Simulation summary

We ran DFT-PBEsol on KLiO in F-43m, #216 and found that its formation energy is -1.1 eV atom⁻¹.
When SrZn2 in P6/mmm, #191 is calculated with DFT-r2SCAN, the product of resistivity and electron mean free path in the ab plane is 9.815 10⁻¹⁶ Ω m² and the ρλ along the c-axis is 11.85 10⁻¹⁶ Ω m².
We ran r2SCAN+SOC on In4N3Sb in Pmm2, #25 and found that its mean density of states in a window of roughly ±0.2 eV centred on E_F is 0.168 states/eV per atom.
We ran DFT-PBEsol on NbVSi in P4/nmm and found that its bulk modulus B_0 is 206 GPa.
We ran DFT-HSE06 on RhSn in P63/mmc and found that its mean density of states in a window of roughly ±0.2 eV centred on E_F is 0.295 states/eV per atom.
When BaAl2SiSe6 in P1 (+2.4% biaxial strain in the (010) plane, other dimensions held) is calculated with DFT-HSE06, the frequency of the lowest Γ-point optical mode (negative values denote imaginary frequencies) is 35.99 cm-1.
When AgHTe in P21/m, #11 is calculated with DFT-PBEsol (remark: without LO-TO splitting), the highest optical phonon frequency at Γ is 1535 cm-1.
When Ag4C2SO5 in Pm, #6 is calculated with DFT-r2SCAN, the orientationally averaged effective hole mass (harmonic average) is 0.966 m₀ and the largest normal-mode wavenumber at the simulation cell's Brillouin-zone center is 1590 cm-1.
When Ca6SeTe5 in C2/m is calculated with PET-OMAD-S (machine-learned potential), the formation energy is -1.7 eV atom⁻¹.
We ran r2SCAN+SOC on LuZn2In in Fm-3m, #225 and found that its mean density of states in a window of roughly ±0.2 eV centred on E_F is 0.213 states/eV per atom and its average electron speed at the Fermi level is 5.797 10⁵ m/s.
When InBiO4 in P2/c, #13 ((001) biaxial strain, ε = -1.5%) is calculated with DFT-r2SCAN, the strain energy E_s is 4.567 meV atom⁻¹ and the average in-plane normal stress (+ tensile, − compressive) is -3.823 GPa.
We ran PET-MAD-S 1.6 (machine-learned potential) on HfTi2Pt4Sb4 in I-42m, #121 and found that its formation energy is -0.8 eV atom⁻¹.
When MgCdHg2S4 in I-42m is calculated with DFT-r2SCAN, the frequency of the lowest Γ-point optical mode (negative values denote imaginary frequencies) is 27.74 cm-1.
We ran PET-OMat-S+D3(BJ) (machine-learned potential) on SnSi5C6 in P3m1, #156 and found that its average volume per atom is 11 Å^3/atom.
When GeCu3 in P63/mmc, #194 is calculated with DFT-PBEsol, the ab-plane electron-phonon resistivity at room temperature is 7.935 uOhm cm, the phonon-limited resistivity along the c axis at room temperature is 6.714 uOhm cm, the electron-phonon coupling parameter is 0.292 and the electron MFP at room temperature is 13.08 nm.
We ran DFT-PBEsol on TaZr2Mo5 in I4/mmm, #139 and found that its bulk modulus B_0 is 202 GPa.